Calculated properties

interstitial Ir in a-SiCN:H with 39 at.% H, charge +2, Fermi level at mid-gap, mean over cells' lowest sites / r2SCAN+rVV10 on r2SCAN geometries (remark: not checked against measurements; the glass is a bond-switching model; the glass settled further in some cells) / solution energy relative to bulk Ir: 4.78 eV / dissolution energy with respect to a free Ir atom: -2.79 eV
an extra Ru atom in amorphous Zr2Al2O7, charge +4, Fermi level at mid-gap, mean over cells' lowest sites / DD-PBE0 on r2SCAN geometries (remark: not checked against measurements; a learned potential made the glass) / dissolution energy with respect to a free Ru atom: -2.35 eV
dititanium nitride (Ti2N) (space group P4_2/mnm, #136), nickel atom occupying a titanium lattice site / r²SCAN (remark: not checked against measurements) / dissolution energy of Ni with elemental bulk Ni and Ti as reference states: 2.66 eV
hafnium nitride (HfN) (space group Fm-3m, #225), O trapped at a vacancy of N, O next to 6 Hf, including the vacancy's formation, O taken from H2O with release of H2, removed N referred to the pure element / r2SCAN+rVV10 on rescaled r2SCAN geometries (remark: not checked against measurements) / E_sol (no ZPE): 1.59 eV / solution energy including r2SCAN zero-point energy: 1.35 eV